DFT results

Crystal	Case	Method	Remark	Bader atomic charge q(O) in the electronic ground state [e]	max–min spread in initial-state O 1s chemical shifts among like atoms [eV]
CH₃-terminated amorphous SiO₂ (4.1 Si-CH₃ nm⁻²)	O atom (in O4Ru; bonded to Ru; one of 2 alike) of reacted RuO4 (turned into CH3O4Ru (with CH3 from the slab, on Si)), surface coverage 0.69 nm⁻²	r2SCAN on r2SCAN+rVV10 geometries	one small patch, and a learned potential made the glass; other products may be lower	-0.62	0.05